Computed values

Crystal, Theory, Remark, Result
Al(CH3CH(CH2)CH3)Cp adsorbed on Al/Sc-terminated Al3Sc(111), rev-vdW-DF2, -, "shortest bond between an Al atom of the adsorbate and an Al atom of the surface 2.62 Å; d_min(Al–Sc), adsorbate Al to surface Sc 2.84 Å; d_min(C–Sc), adsorbate C to surface Sc 2.69 Å; r_max(Al–C), adsorbate-internal bonds 2.08 Å; maximum C–C bond distance in the adsorbate 1.54 Å"
AlH3/RuAl(100) (Al-terminated), rev-vdW-DF2, -, "shortest bond between an Al atom of the adsorbate and an Al atom of the surface 2.59 Å; d_min(Al–Ru), adsorbate Al to surface Ru 2.62 Å; d_min(H–Al), adsorbate H to surface Al 1.78 Å; r_max(Al–H), adsorbate-internal bonds 1.74 Å"
"Al(C2H5)2Cl(ads) on Al-terminated CuAl2(001), θ phase", rev-vdW-DF2, -, "shortest bond between an Al atom of the adsorbate and an Al atom of the surface 2.82 Å; d_min(Cl–Al), adsorbate Cl to surface Al 2.38 Å; length of the Al–C bond in the adsorbed state 2.00 Å; adsorbate C–C bond length 1.53 Å; length of the Al–Cl bond in the adsorbed state 2.33 Å"
AlH(CH3)2I/γ-TiAl(110) (Al-terminated), rev-vdW-DF2, "an adsorbate has partly split; some starts fell apart, so it may be short-lived", "shortest bond between an Al atom of the adsorbate and an Al atom of the surface 2.58 Å; d_min(Al–Ti), adsorbate Al to surface Ti 2.70 Å; d_min(C–Al), adsorbate C to surface Al 2.16 Å; d_min(H–Ti), adsorbate H to surface Ti 1.89 Å; d_min(H–Al), adsorbate H to surface Al 1.95 Å; d_min(I–Al), adsorbate I to surface Al 2.82 Å"
AlF/Al3Ta(110) (Al-terminated), rev-vdW-DF2, -, shortest bond between an Al atom of the adsorbate and an Al atom of the surface 2.76 Å; length of the Al–F bond in the adsorbed state 1.68 Å
Al(N(CH3)2)2Cp adsorbed on Al-terminated Al3Ti(110), rev-vdW-DF2, -, "shortest bond between an Al atom of the adsorbate and an Al atom of the surface 2.72 Å; d_min(Al–Ti), adsorbate Al to surface Ti 2.87 Å; d_min(N–Al), adsorbate N to surface Al 2.04 Å; length of the Al–N bond in the adsorbed state 2.01 Å; r_max(C–N), adsorbate-internal bonds 1.48 Å; length of the Al–C bond in the adsorbed state 2.19 Å"